Simulation summary

tungsten diarsenide in C2/m, Ta$_{\mathrm{W}}$ center, dopant: Ta, 8.33% / PBEsol / DOS near E$_F$ (about ±0.4 eV): 0.408 states/eV per atom
rock-salt indium(III) phosphide, Hf$_{\mathrm{In}}$ center, dopant: Hf, 25% / r2SCAN / DOS near E$_F$ (about ±0.4 eV): 0.216 states/eV per atom
Ba2Au3Cu in Fmmm, neutral Ba vacancy (next to 10 Au and 2 Cu), 36-atom cell / PBEsol / DOS near E$_F$ (about ±0.4 eV): 0.337 states/eV per atom
FeRuCo$_8$Cu$_6$ in Fmmm / r2SCAN / DOS near E$_F$ (about ±0.4 eV): 0.584 states/eV per atom / spin polarization around the Fermi energy: -51.33 % / largest local magnetic moment (spin contribution): 2.991 Bohr magnetons
antiperovskite Co$_3$CuN / PBEsol / DOS near E$_F$ (about ±0.4 eV): 1.091 states/eV per atom / spin polarization around the Fermi energy: -52.92 % / largest local magnetic moment (spin contribution): 1.254 Bohr magnetons
SrRhGe3 in I4mm, neutral Ge vacancy (4-fold site), 25-atom cell / BEEF-vdW / DOS near E$_F$ (about ±0.4 eV): 0.438 states/eV per atom
Mg$_4$La$_3$Sc in P4/mmm / MS-B86bl / DOS near E$_F$ (about ±0.4 eV): 1.035 states/eV per atom
Ti$_2$NbSn in Ama2 / optB88-vdW / DOS near E$_F$ (about ±0.4 eV): 1.393 states/eV per atom